DFT results

TiZr2TaSe8 [C2/m, No. 12] was studied in PBE+D3(BJ), where its formation energy equals -1.13 eV/atom.

Within PBE+D3(BJ), Sn4GeSe10 [P-3m1] is found to have a formation energy of -0.32 eV/atom.